Computed values

At the PBE+D3(BJ) level, Mg2AsCl (R3m) shows a computed band gap of 0.00 eV. According to PET-OMat-S (machine-learned potential), orthorhombic Rh3Cu (Pmmm) has a bulk modulus of 216 GPa.